First-principles data

CuAl3 (space group R-3m)
functional: EAM (force field)
volume: 14 Å3/atom